Computed values

Compound  Space group  Method  Formation energy [eV/atom]
hexagonal CuGaMn  P-62m, #189  r²SCAN  -0.16
orthorhombic Co5Pt6W  Cmmm, #65  r²SCAN  -0.16
tetragonal BaRh2Sb2  P4/nmm, #129  r²SCAN  -0.78
orthorhombic HfNi4Si4Zr2  Immm, #71  r²SCAN  -0.88